First-principles data

formula & space group & case & method & remark & result \\
\hline
wurtzite ZnO & P63mc & Al on Zn's site next to Cu on Zn's site, charge +1, spin 1/2, about Cs symmetry, nucleus: O with 1 Al at 1.77 Å, 2 Zn at 2.01 to 2.02 Å and 1 Cu at 2.18 Å, 2.18 Å from the atom with the most spin & r²SCAN on HSE06 geometries & - & eQV_zz/h at the ¹⁷O nucleus 1.01 MHz; ∫(ρ↑ − ρ↓) dV over the atom's Voronoi cell 0.007 electrons \\
Ga segregant at the coincidence interface between Cu(111) and β-Si$_3$N$_4$(0001) & - & solute coverage 1 atom per 0.50 nm², 9:1 coincidence cell, 0° rotation, Si$_3$N$_4$ strained -0.3% and -0.3% & GGA-PBEsol & not checked against measurements; an idealized interface, with no sites tried inside the Si3N4 & solute segregation energy to the lowest-energy site from a substitutional site in bulk Cu (negative if bound) -0.16 eV \\
monoclinic HfO$_2$ & - & Zr at the Hf position neighboring the N interstitial, charge +2, spin 1/2, about C1 symmetry, nucleus: N with 2 O at 1.35 to 1.36 Å, 1 Zr at 2.40 Å and 3 Hf at 2.59 to 2.93 Å, part of the defect and with the most spin & HSE & - & ¹⁴N principal hyperfine coupling constant (smallest in magnitude) 1.39 MHz; ¹⁴N principal hyperfine coupling constant (middle by magnitude) 3.18 MHz; largest-magnitude principal value of the ¹⁴N hyperfine tensor 131 MHz; part of the ¹⁴N hyperfine constant a$_{iso}$ due to core-electron spin polarization -42.2 MHz \\
monoclinic Ga$_2$O$_3$ & - & Be at the Ga position, charge 0, spin 1/2, on the Ga site with 4 O at a mean 1.84 Å, about Cs symmetry, nucleus: Ga with 6 O at 1.92 to 2.09 Å, 2.09 Å from the atom with the most spin, mean of 2 alike & DD-PBE0 on HSE06 geometries & the isotropic part lacks core polarization & isotropic hyperfine parameter a(⁶⁹Ga) -50.5 MHz; ⁶⁹Ga anisotropic hyperfine parameter b (A∥ = a + 2b) -0.90 MHz \\